{"formula": "RbInI3", "sg": "P-1", "xc": "r²SCAN+rVV10", "iodine 5p band centre (filled states only, valence band top at zero) [eV]": -1.45}
{"formula": "RbGdMnSe3", "sg": "Cmcm", "xc": "r²SCAN+rVV10", "manganese 3d band centre (filled states only, valence band top at zero) [eV]": -2.51, "4p-projected electron count per Se site in the occupied bands": 4.9, "selenium 4p band centre (filled states only, valence band top at zero) [eV]": -1.95}
{"formula": "RbHg2S2Br", "sg": "P21/m", "xc": "r²SCAN+rVV10", "bromine 4p band centre (filled states only, valence band top at zero) [eV]": -0.99}
{"formula": "CsBiZnSe3", "sg": "P21/m", "xc": "r²SCAN+rVV10", "zinc 3d band centre (filled states only, valence band top at zero) [eV]": -6.35, "4p-projected electron count per Se site in the occupied bands": 4.9, "selenium 4p band centre (filled states only, valence band top at zero) [eV]": -1.79}
{"formula": "LaZn3As3", "sg": "P63/mmc", "xc": "DFT-r2SCAN", "arsenic 4s band centre (filled states only, valence band top at zero) [eV]": -11.05, "4p-projected electron count per As site in the occupied bands": 4.4, "arsenic 4p band centre (filled states only, valence band top at zero) [eV]": -2.80}
{"formula": "Cs2RbUCl6", "sg": "Pmmn", "xc": "r²SCAN+U", "uranium 5f band centre (filled states only, valence band top at zero) [eV]": -0.11, "3p-projected electron count per Cl site in the occupied bands": 5.6, "chlorine 3p band centre (filled states only, valence band top at zero) [eV]": -4.10}
{"formula": "MnSb2Te4", "sg": "C2/m", "xc": "r²SCAN+rVV10", "tellurium 5s band centre (filled states only, valence band top at zero) [eV]": -11.21, "5p-projected electron count per Te site in the occupied bands": 4.4, "tellurium 5p band centre (filled states only, valence band top at zero) [eV]": -2.75}
{"formula": "Rb2MnSiTe4", "sg": "I-42m", "xc": "r²SCAN+rVV10", "tellurium 5s band centre (filled states only, valence band top at zero) [eV]": -10.38, "5p-projected electron count per Te site in the occupied bands": 4.7, "tellurium 5p band centre (filled states only, valence band top at zero) [eV]": -1.77}
{"formula": "ZnGa2Cl6", "sg": "C2/c", "xc": "r²SCAN+rVV10", "chlorine 3p band centre (filled states only, valence band top at zero) [eV]": -2.10}
{"formula": "BaPb4S5", "sg": "Immm", "xc": "r²SCAN+rVV10", "sulfur 3p band centre (filled states only, valence band top at zero) [eV]": -2.25}
{"formula": "AgBi3Te5", "sg": "C2/m", "xc": "r²SCAN+rVV10", "tellurium 5s band centre (filled states only, valence band top at zero) [eV]": -11.07, "5p-projected electron count per Te site in the occupied bands": 4.4, "tellurium 5p band centre (filled states only, valence band top at zero) [eV]": -2.62}
{"formula": "Y3Ag3ZrTe8", "sg": "R-3m", "xc": "r²SCAN+rVV10", "tellurium 5s band centre (filled states only, valence band top at zero) [eV]": -10.95, "5p-projected electron count per Te site in the occupied bands": 4.7, "tellurium 5p band centre (filled states only, valence band top at zero) [eV]": -2.51}